Simulation summary

Calculations on ScB2(10-11) (P6/mmm) on an Y2O3(110) (Ia-3) substrate with r2SCAN+rVV10 with HSE06 band edges (remark: this method failed a lab check: a barrier's change between two metals on one substrate) yield a barrier height ΦBn of 1.51 eV and a barrier height ΦBp of 4.17 eV. With r2SCAN+rVV10 with HSE06 band edges, we obtain for Mo2C(010) (Pbcn) on an AlInN2(010) (Pmc2_1) [wurtzite (10-10)] substrate (remark: this method failed a lab check: a barrier's change between two metals on one substrate) a barrier height ΦBn of 0.22 eV and a barrier height ΦBp of 2.29 eV.